Calculated properties

| formula | symmetry | case | method | remark | result |
|---|---|---|---|---|---|
| C4H9N7 | No. 11 | at a pressure of 2 GPa | EV93 | doubtful | directional harmonic mean hole mass ⟨1/mh*⟩⁻¹ 8.939 m0 |
| Y2Pt4ZnGa3 | No. 115 | -1.2% uniaxial strain parallel to [110] | DFT-r2SCAN | - | volume 18 Å³/atom |
| anatase TiO2 | I41/amd | -1.5% uniaxial strain along [100] | HSE06+BSE | - | median photon energy of the optical transitions 5.930 eV |
| LaScAg2Cd2As4 | No. 156 | lattice fixed to that of LaScAg2Cd2P4 | DFT-PBEsol | doubtful: the gap is so narrow that the bands may be inverted | me* 0.35 m0 |
| Zn2PbSe4 | No. 121 | - | ωB97X | doubtful | calculated band-gap energy 5.2 eV |
| HgZnSSe | No. 160 | - | DFT-PBEsol | - | E_f -0.4 eV atom⁻¹ |
| Np2Rh2Zn | P4/mbm | - | DFT-r2SCAN | - | DOS within ~0.2 eV of EF 1.383 states/eV per atom; spin polarization near EF 54.11 %; largest local magnetic moment (spin contribution) 3.530 μ_B |
| ZnHgTe2 | No. 11 | - | B3LYP | - | calculated band-gap energy 1.3 eV |
| NaO2I | C2/c | - | MGGAC | - | strong optical absorption onset E_onset at 10 μm⁻¹ 2.969 eV; power reflection coefficient at 589 nm 16.40 %; refractive index at 589 nm 2.358; extinction coefficient k at 589 nm 0.072; refractive index at 193 nm 1.838; extinction coefficient k at 193 nm 0.862 |
| TiVIr6 | P-6m2 | - | SevenNet-0 (machine-learned potential) | - | E_f -0.6 eV atom⁻¹ |
| SrCaMg2Cu4 | No. 123 | +2% uniaxial strain parallel to [100] | DFT-PBEsol | - | DOS within ~0.4 eV of EF 0.431 states/eV per atom; E_strained − E_unstrained 0.769 meV atom⁻¹; uniaxial stress (+ tensile, − compressive) 0.756 GPa |
| MgZnHg2Te4 | No. 121 | - | PET-MAD-S 1.6+D3(BJ) (machine-learned potential) | - | second-order elastic constant C44 22.54 GPa; νH 0.341; longitudinal sound speed in the polycrystalline material 3.142 km s⁻¹; transverse acoustic velocity vT in polycrystalline form 1.543 km s⁻¹; Debye temperature ΘD from the average sound velocity 161.5 K |
| Hg3Zn5S6Se2 | P3m1 | - | M08-HX | - | calculated min. direct gap 3.126 eV |
| Cr2Ir2Co2GaSi | P-4m2 | - | DFT (LDA) | - | minimum optical phonon frequency ω_min at the Γ point (imaginary modes negative) 86.08 cm⁻¹ |
| CdSiN2 | No. 122 | -1.2% isotropic strain within the (001) plane | PET-MAD-S 1.6 (machine-learned potential) | - | volume 12 Å³/atom |
| Rb2NaTa3Se9 | P-3m1 | - | TM | - | DOS within ~0.4 eV of EF 0.370 states/eV per atom |
| TaW3Se8 | Pmm2 | -1.6% biaxial strain in the (010) plane | r2SCAN+D3(BJ) | doubtful: the average over energy may be far from the value at the Fermi level itself, and can even change the other way | DOS within ~0.4 eV of EF 0.263 states/eV per atom |
| Hf3NbO8 | No. 115 | -0.75% isotropic strain within the (001) plane | DFT-r2SCAN | - | E_strained − E_unstrained 2.608 meV atom⁻¹; mean in-plane normal stress in the tension-positive convention -4.848 GPa |
| In2SeS | No. 10 | - | DFT-HSE06 | - | calculated min. direct gap 1.971 eV; directional harmonic mean hole mass ⟨1/mh*⟩⁻¹ 0.314 m0 |
| C4H12Br4CuN2 | No. 15 | - | HSE06+D3 | - | calculated band-gap energy 2.2 eV |
| MgGe2 | No. 166 | - | DFT-PBEsol | - | K0 56 GPa |
| V2Si2O7 | No. 227 | - | HSEsol | - | magnetization M 0.4 μB per atom |
| Mn2Co2PdPt5Ni6 | No. 42 | - | DFT-PBEsol | - | magnetization M 1.1 μB per atom |
| Ag2MgSnS4 | No. 40 | - | PBE0 | - | calculated band-gap energy 2.1 eV |